wurtzite aluminum monophosphide, -2% uniaxial deformation along [1-100] by GGA-PBEsol -> lowest zone-center optical phonon frequency (negative if imaginary) 96.84 cm⁻¹, one-third of the trace of the high-frequency dielectric tensor 8.403, long-wavelength index of refraction (isotropic average) 2.899 [expt.: unstrained AlP (F-43m): electronic permittivity 7.54, refractive index 3.027 (at 506 nm, at the band gap energy)]